First-principles data

| compound | symmetry | functional | result |
|---|---|---|---|
| tetragonal ScIr2Ga | P4/mmm, tetragonal | r2SCAN | Sc 3d orbital occupancy per atom 1.9; occupied Sc 3d band center relative to the Fermi level -3.30 eV; Ir 5d orbital occupancy per atom 8.1; occupied Ir 5d band center relative to the Fermi level -3.42 eV; Ga 4s orbital occupancy per atom 1.1; occupied Ga 4s band center relative to the Fermi level -8.38 eV |
| monoclinic BiHgF5 | C2/c, monoclinic | r2SCAN | Bi 6s orbital occupancy per atom 1.9; band center ε_6s − E_VBM of occupied Bi states -7.13 eV; Bi 6p orbital occupancy per atom 1.0; band center ε_6p − E_VBM of occupied Bi states -3.49 eV; Hg 5d orbital occupancy per atom 9.9; band center ε_5d − E_VBM of occupied Hg states -3.93 eV |
| tetragonal Mg3Zn2Ga | P4/mmm, tetragonal | r2SCAN | Zn 3d orbital occupancy per atom 10; occupied Zn 3d band center relative to the Fermi level -7.71 eV; Ga 4s orbital occupancy per atom 1.6; occupied Ga 4s band center relative to the Fermi level -6.05 eV; Ga 4p orbital occupancy per atom 3.0; occupied Ga 4p band center relative to the Fermi level -3.08 eV |
| orthorhombic ScRh3O6 | Cmmm, orthorhombic | r2SCAN | Sc 3d orbital occupancy per atom 1.1; occupied Sc 3d band center relative to the Fermi level -4.24 eV; Rh 4d orbital occupancy per atom 7.3; occupied Rh 4d band center relative to the Fermi level -2.37 eV; O 2p orbital occupancy per atom 4.9; occupied O 2p band center relative to the Fermi level -4.44 eV |
| hexagonal Tm5NiPb3 | P6_3/mcm, hexagonal | r2SCAN | Tm 5d orbital occupancy per atom 2.0; occupied Tm 5d band center relative to the Fermi level -2.13 eV; Ni 3d orbital occupancy per atom 8.9; occupied Ni 3d band center relative to the Fermi level -2.16 eV; Pb 6s orbital occupancy per atom 1.5; occupied Pb 6s band center relative to the Fermi level -9.10 eV |
| orthorhombic KCuGaF6 | Pnma, orthorhombic | r2SCAN+U | Ga 4p orbital occupancy per atom 0.6; band center ε_4p − E_VBM of occupied Ga states -4.07 eV; F 2p orbital occupancy per atom 5.6; band center ε_2p − E_VBM of occupied F states -2.64 eV |
| tetragonal ScNbAl2 | P4/mmm, tetragonal | r2SCAN | Sc 3d orbital occupancy per atom 1.9; occupied Sc 3d band center relative to the Fermi level -1.72 eV; Nb 4d orbital occupancy per atom 4.5; occupied Nb 4d band center relative to the Fermi level -1.81 eV; Al 3p orbital occupancy per atom 2.2; occupied Al 3p band center relative to the Fermi level -2.93 eV |
| rhombohedral Ni7P3 | R-3, rhombohedral | r2SCAN | Ni 3d orbital occupancy per atom 8.9; occupied Ni 3d band center relative to the Fermi level -2.33 eV; P 3p orbital occupancy per atom 3.8; occupied P 3p band center relative to the Fermi level -5.79 eV |